We ran r²SCAN on Y5RuAg2 (space group Pbam) and found that its CIE 1976 lightness is 75, its a* (CIELAB colour) is -2, its yellowness (b*) is 4 and its CIE 1976 a,b chroma is 4.
When Sc3Hf2Zn3 (space group Immm) is calculated with r²SCAN, the CIE 1976 lightness is 77, the a* (CIELAB colour) is -1, the yellowness (b*) is 1 and the CIE 1976 a,b chroma is 1.
We ran r²SCAN on ReIr$_{3}$ (space group #194) and found that its CIE 1976 lightness is 81, its a* (CIELAB colour) is 0.00, its yellowness (b*) is -4 and its CIE 1976 a,b chroma is 4.
When PuGa$_{2}$ (space group #191) is calculated with r²SCAN, the CIE 1976 lightness is 76, the a* (CIELAB colour) is 1, the yellowness (b*) is -1 and the CIE 1976 a,b chroma is 1.
We ran r²SCAN on Ca$_{6}$AgIn (space group #139) and found that its CIE 1976 lightness is 86, its a* (CIELAB colour) is -2, its yellowness (b*) is 23 and its CIE 1976 a,b chroma is 23.
We ran r²SCAN on LaIr$_{5}$P$_{2}$ (space group #71) and found that its CIE 1976 lightness is 79, its a* (CIELAB colour) is 1, its yellowness (b*) is 6 and its CIE 1976 a,b chroma is 6.
We ran r²SCAN on LaPd$_{2}$SbAs (space group #129) and found that its CIE 1976 lightness is 74, its a* (CIELAB colour) is -2, its yellowness (b*) is 2 and its CIE 1976 a,b chroma is 3.
We ran r²SCAN on Mg$_{8}$CuAu$_{2}$ (space group #12) and found that its CIE 1976 lightness is 92, its a* (CIELAB colour) is -1, its yellowness (b*) is 5 and its CIE 1976 a,b chroma is 5.
When PdGeBi (space group #12) is calculated with r²SCAN, the CIE 1976 lightness is 84, the a* (CIELAB colour) is -2, the yellowness (b*) is 3 and the CIE 1976 a,b chroma is 3.
We ran r²SCAN on NdIr$_{3}$B$_{2}$ (space group #191) and found that its CIE 1976 lightness is 79, its a* (CIELAB colour) is -1, its yellowness (b*) is 9 and its CIE 1976 a,b chroma is 9.
We ran r²SCAN on LaNi2In3 (space group P6/mmm) and found that its CIE 1976 lightness is 76, its a* (CIELAB colour) is 2, its yellowness (b*) is 7 and its CIE 1976 a,b chroma is 7.
We ran r²SCAN on Zr2AlSi2 (space group C2/c) and found that its CIE 1976 lightness is 76, its a* (CIELAB colour) is 1, its yellowness (b*) is 0.00 and its CIE 1976 a,b chroma is 1.